We ran r2SCAN meta-GGA on CaIrGe (Pnma) and found that its (ρλ)_max (worst transport axis) is 31.0 ×10⁻¹⁶ Ω m².
We ran r2SCAN meta-GGA on ordered Au2Sn0.5Ge0.5 (P-1) and found that its cell volume per atom is 20.2 Å3/atom.
When K2ZnP4O12 (Cc) is calculated with r2SCAN meta-GGA, the elastic stiffness C46 is 2.3 GPa.
We ran r2SCAN meta-GGA on LaTiTaO6 (C2) and found that its main component Vzz of the EFG tensor at Ti is -2.37 ×10²¹ V/m², its EFG asymmetry parameter η at the Ti site is 0.58, its unsigned quadrupole coupling constant (QCC) of Ti is 14.1 MHz, its maximum titanium nuclear quadrupole resonance (NQR) frequency is 2.92 MHz, its main component Vzz of the EFG tensor at Ta is 11.4 ×10²¹ V/m² and its EFG asymmetry parameter η at the Ta site is 0.82.